First-principles data

DFT (PBEsol) run on L12 scandium trialuminide(111) surface, film thickness 9.4 Å finished: mean NN distance = 2.848 Å, separation of the film's two opposite outermost atomic planes = 7.329 Å, shortest interatomic distance = 2.835 Å
DFT (PBE) run on ZrFePdSi2(100) surface (I-4m2, #119), film thickness 5.8 Å (remark: doubtful) finished: mean NN distance = 2.410 Å, separation of the film's two opposite outermost atomic planes = 4.404 Å, shortest interatomic distance = 2.264 Å
DFT (PBEsol) run on ScVB2(100) surface (Pmn21, #31), film thickness 9.2 Å finished: mean NN distance = 2.006 Å, separation of the film's two opposite outermost atomic planes = 8.183 Å, shortest interatomic distance = 1.711 Å
DFT (PBEsol) run on PtNiGe2(010) surface (Pmc21, #26), film thickness 17.9 Å finished: mean NN distance = 2.391 Å, separation of the film's two opposite outermost atomic planes = 16.42 Å, shortest interatomic distance = 2.360 Å
DFT (PBE) run on D022 vanadium trialuminide(100) surface (I4/mmm, #139), film thickness 7.5 Å finished: mean NN distance = 2.653 Å, separation of the film's two opposite outermost atomic planes = 5.784 Å, shortest interatomic distance = 2.591 Å
DFT (PBEsol) run on InSn, slab model of the (010) surface, ~10 Å thick ({110} of the parent cubic lattice), outermost In replaced by Al finished: mean NN distance = 2.938 Å, geometric thickness (center to center of the outermost atoms) = 7.762 Å, distance from a substituted site to the nearest host atom in the film = 2.809 Å
DFT (PBEsol) run on ZrTiN2 (R-3m), (11-20) surface, 4.7 Å film finished: mean NN distance = 2.102 Å, separation of the film's two opposite outermost atomic planes = 3.027 Å, shortest interatomic distance = 2.021 Å
DFT (PBEsol) run on YGa3 (P63/mmc), (0001) surface, 6.8 Å film finished: mean NN distance = 2.783 Å, separation of the film's two opposite outermost atomic planes = 4.579 Å, shortest interatomic distance = 2.640 Å
DFT (PBEsol) run on RuCuAl2(110) surface (Cmme, #67), film thickness 8.6 Å finished: mean NN distance = 2.503 Å, separation of the film's two opposite outermost atomic planes = 6.662 Å, shortest interatomic distance = 2.468 Å
DFT (PBEsol) run on rutile stannic oxide(100) surface, film thickness 11.9 Å finished: mean NN distance = 2.047 Å, separation of the film's two opposite outermost atomic planes = 11.70 Å, shortest interatomic distance = 2.015 Å
DFT (PBEsol) run on rutile-type iridium dioxide(001) surface, film thickness 4.7 Å finished: mean NN distance = 1.906 Å, separation of the film's two opposite outermost atomic planes = 3.097 Å, shortest interatomic distance = 1.880 Å
DFT (PBEsol) run on CdPb(11-20) surface (P-6m2, #187), film thickness 6.8 Å finished: mean NN distance = 2.999 Å, separation of the film's two opposite outermost atomic planes = 4.710 Å, shortest interatomic distance = 2.888 Å
DFT (PBE) run on L21 Ru2FeSi(110) surface, film thickness 4.2 Å finished: mean NN distance = 2.484 Å, separation of the film's two opposite outermost atomic planes = 2.297 Å, shortest interatomic distance = 2.469 Å
r2SCAN meta-GGA run on Ca2PI(11-20) surface (R-3m, #166), film thickness 8.6 Å finished: mean NN distance = 2.878 Å, separation of the film's two opposite outermost atomic planes = 6.523 Å, shortest interatomic distance = 2.735 Å
DFT (PBEsol) run on CoNiGeSi(010) surface (P21/m, #11), film thickness 9.8 Å finished: mean NN distance = 2.254 Å, separation of the film's two opposite outermost atomic planes = 8.182 Å, shortest interatomic distance = 2.199 Å
PBE+D3(BJ) run on BiInSb4Te9 (Cm), sheet, 1 layer finished: mean NN distance = 2.999 Å, geometric thickness (center to center of the outermost atoms) = 7.452 Å, a = 4.255 Å, lattice constant b = 22.06 Å